Calculations on Lu2NiZn [Amm2, no. 38] with SevenNet-l3i5 (machine-learned potential) yield a volume of 20.7 Å³/atom. With HSE06, we obtain for Y2Sc3In2N7 [R3m] a volume of 12.5 Å³/atom. With GGA-PBEsol, we obtain for TiZnAl2 [I4/mmm] (remark: without LO-TO splitting) a top optical phonon of 327 cm-1. Calculations on TiAuZn2 [P4/mmm] with MS-PBEl yield an energy of formation of -0.29 eV/atom. Calculations on CoNiPt4 [P4/mmm, no. 123] (under uniaxial strain of +1.5% in the [100] direction) with HISS yield a volume of 14.3 Å³/atom. Calculations on GaGeNaO4 [I-4, no. 82] with HSE06 yield a calculated band gap of 5.22 eV. Calculations on NbW [P4_2/mmc, no. 131] (lattice parameters set to WMo values) with r²SCAN yield a mean distance to the nearest neighbour of 2.583 Å and a mean distance from the Nb site to its 14 nearest neighbours of 2.932 Å. With LDA, we obtain for MoZn4Zr [F-43m, no. 216] (+1% equibiaxial strain in (111)) a density of states within about 0.2 eV of the Fermi level of 0.485 states/eV per atom, an energy relative to the unstrained cell of 2.809 meV/atom and a mean in-plane stress, positive in tension of 2.956 GPa.